DFT results

With DFT (LDA), we obtain for V_Mg^{0} in Mg3O4Zn (Pm-3m) (32-atom simulation cell) (remark: doubtful: the moment doesn't fit the electron count, so bands are partly filled on this k-mesh) a net spin moment of the cell of 0.844 μB and a largest spin moment on one atom of 0.064 μB.
Calculations on Te_I in Br3Cs2IPt (Amm2) (1 out of 4) with DFT-PBEsol yield a net spin moment of the cell of 1 μB and a largest spin moment on one atom of 0.239 μB.
Calculations on V_Mn^{0} in Li2MnN2 (P-3m1) (45-atom simulation cell) with DFT-PBEsol yield a net spin moment of the cell of 20 μB and a largest spin moment on one atom of 2.364 μB.
Calculations on V_Al^{0} (site 4 of 4) in Al2GaInN4 (Cm) (32-atom simulation cell) with DFT-r2SCAN (remark: doubtful) yield a net spin moment of the cell of 2.982 μB.
With DFT-PBE, we obtain for V_In^{0} in zinc-blende indium monoarsenide (32-atom simulation cell) (remark: doubtful: the moment doesn't fit the electron count, so bands are partly filled on this k-mesh) a net spin moment of the cell of 1.692 μB and a largest spin moment on one atom of 0.101 μB.
With DFT-PBEsol, we obtain for V_Br^{0} in BrCsIK (Pmm2) (+1% biaxial strain in the (100) plane of the ordered structure, 32-atom supercell) (remark: doubtful: the moment doesn't fit the electron count, so bands are partly filled on this k-mesh) a net spin moment of the cell of 0.748 μB and a largest spin moment on one atom of 0.008 μB.
Calculations on Al_Hf (6-fold site) in Hf5N8Si (F-43m) (x_Al = 20%) with DFT (LDA) (remark: doubtful: the moment doesn't fit the electron count, so bands are partly filled on this k-mesh) yield a net spin moment of the cell of 0.774 μB and a largest spin moment on one atom of 0.086 μB.
Calculations on Bi substituting for Pb in Pb2ZrTiO6 (I4mm) (12.5% Bi) with DFT-PBE (remark: doubtful: the moment doesn't fit the electron count, so bands are partly filled on this k-mesh) yield a net spin moment of the cell of 0.703 μB and a largest spin moment on one atom of 0.261 μB.